Simulation summary

- ordered Cd<sub>0.5</sub>Zn<sub>0.5</sub>Se (Pmc2<sub>1</sub>): DFT-PBEsol arithmetic mean of the Voigt and Reuss shear moduli 20.25 GPa, polycrystalline Young's modulus (Hill) 54.41 GPa, Poisson's ratio (Hill) 0.344, longitudinal acoustic velocity (polycrystalline average) 3.920 km s⁻¹, polycrystalline transverse sound velocity 1.913 km s⁻¹, Debye temperature derived from elastic moduli 218.2 K
- PtNi, thin film exposing the (100) face, approx. thickness: 9 Å, orientation: {111} (parent cubic basis), substitution: Pd for outermost Pt: BLYP calculated E<sub>g</sub> 0.0 eV
- 6H-SiC (P63mc), Sb substituting for Si (site 3 of 3), 1 in 24: DFT-PBE a-axis length 3.121 angstrom, c 15.30 angstrom, average nearest-neighbor distance at the 4-coordinate dopant site 2.070 angstrom, ΔV<sub>atom</sub>/V<sub>atom</sub> 1.821 %
- TiPdSi2 (P21/m), (010) surface, 7.0 Å film: DFT-PBEsol surface energy σ 1.6 J/m2
- Ge2SiN4 (I-42d), B substituting for Ge, 1 in 8: DFT-PBE (remark: doubtful: it includes the strain energy of another functional's geometry) energy of substitution 0.1 eV
- LaCo2Ge (R-3m): DFT (LDA) a-axis length 4.042 angstrom, c 14.29 angstrom, density ρ 8.117 g/cm³, mean nearest-neighbour (NN) spacing 2.448 angstrom, minimum interatomic distance 2.357 angstrom
- VMo3Te8 (Pm), Br substituting for Te (site 4 of 8), 1 in 16: r²SCAN+D3(BJ) N(E) within ~0.4 eV of E<sub>F</sub> 0.343 states/eV per atom
- Co<sub>3</sub>YB<sub>2</sub> (P6/mmm), neutral vacant Y site, 36-atom simulation cell, with respect to the elemental phases: DFT-PBE energy of formation 3.6 eV
- GeGa<sub>2</sub>Te<sub>4</sub> (R3m), ultrathin sheet, 2 layers thick: rVV10 N(E) within ~0.2 eV of E<sub>F</sub> 0.302 states/eV per atom
- InBiSe<sub>3</sub> (R3m), ultrathin sheet, 2 layers thick: HSE06@PBE calculated direct band gap 1.450 eV
- TiNbN<sub>2</sub> (P3m1): WC N(E) within ~0.4 eV of E<sub>F</sub> 0.624 states/eV per atom
- Te, (10-11) film, about 10 Å thick, with S for the outermost Te: DFT-PBE valence band maximum below the vacuum level 5.4 eV